| Crystal | Case | Method | Remark | Energy relative to 0.5 rutile TiO2 + 0.5 rutile GeO2 [meV per formula unit] |
|---|---|---|---|---|
| (001)-oriented TiO<sub>2</sub>/GeO<sub>2</sub> superlattice in the rutile structure | repeating sequence of 3 then 3 cation planes, unstressed cell | LDA | not checked against measurements | 98.7 |